First-principles data

RPA@r2SCAN run on AgCu3Ti2 (space group P-6m2, hexagonal) finished: formation energy = -0.01 eV/atom